A neutral At interstitial in La2Cl5At [Pm] (32-atom cell) was studied in r2SCAN meta-GGA, where its calculated widest gap near the Fermi level equals 1.035 eV and its calculated gap between filled and empty levels equals 1.035 eV.

tetragonal AgGa2NaSe4 [No. 82] was studied in DFT (PBEsol) (remark: doubtful: the cell and its end members may not have kept one structure), where its energy of mixing from AgGaSe2 and NaGaSe2 in the I-42d structure equals 17.98 meV/atom.